Calculated properties

Calculations on neutral O_i in In2NP [Cm, #8] (36 atoms/cell) with HSE12s yield a calculated E_gap (HOMO-LUMO) of 0.107 eV. With HISS, we obtain for Rh_Si in Mg2SiO4 [Cmc21, #36] (1-in-6 replacement) a calculated E_gap (HOMO-LUMO) of 2.804 eV, a total magnetization of the cell of 1 μB and a highest spin moment of any atom of 0.651 μB.